Computed values

Formula, Case, Functional, Conduction band minimum below the vacuum level [eV]
Ge₄H, "two-dimensional structure, F substituted for the outermost H atoms", PBEsol, 6.88